Simulation summary

r²SCANh gives SrNi4O8 [R-3m] a calculated minimum direct energy gap of 1.20 eV, a calculated density of 4.56 g cm⁻³ and a signed distance to the hull of all other phases (positive above) of 37 meV atom⁻¹.